Computed values

CuPuF$_5$ [C2/c] | r²SCAN | calculated energy gap including spin-orbit interaction 0.00 eV
Hf$_2$GaN [R3m] | r²SCAN | calculated energy gap including spin-orbit interaction 0.00 eV
Ba$_8$BiSb$_3$I$_4$ [R-3m] | r²SCAN+rVV10 | calculated energy gap including spin-orbit interaction 0.79 eV
Ba$_2$Pd$_3$ZnSn$_4$ [P-4m2] | r²SCAN | calculated energy gap including spin-orbit interaction 0.00 eV
SrSbAs [Cm] | HSE | calculated energy gap including spin-orbit interaction 0.00 eV
Ta$_3$MoSeS$_7$ [R3m] | r²SCAN+rVV10 | calculated energy gap including spin-orbit interaction 0.00 eV
LaTaNbIr$_2$ [I-4m2] | r²SCAN | calculated energy gap including spin-orbit interaction 0.00 eV
La$_3$HfP$_5$ [P6$_3$/mcm] | r²SCAN | calculated energy gap including spin-orbit interaction 0.00 eV
Ba$_4$PtSeBr$_2$ [P2/m] | r²SCAN+rVV10 | calculated energy gap including spin-orbit interaction 0.00 eV
La$_2$Ir$_4$Sn$_3$Sb [P-4m2] | r²SCAN | calculated energy gap including spin-orbit interaction 0.00 eV
Sr2In2Sn3 [C2/m] | r²SCAN | calculated energy gap including spin-orbit interaction 0.00 eV
Co$_2$PdPt$_6$ [C2/m] | r²SCAN | calculated energy gap including spin-orbit interaction 0.00 eV
NaAmTiO$_4$ [P2$_1$/m] | r²SCAN | calculated energy gap including spin-orbit interaction 0.00 eV
Ti3TaNi2 [P4/mmm] | r²SCAN | calculated energy gap including spin-orbit interaction 0.00 eV
Nb$_2$FeAu [P4/mmm] | r²SCAN | calculated energy gap including spin-orbit interaction 0.00 eV
Sr$_6$Sb$_2$AsS [P2$_1$/c] | r²SCAN+rVV10 | calculated energy gap including spin-orbit interaction 0.00 eV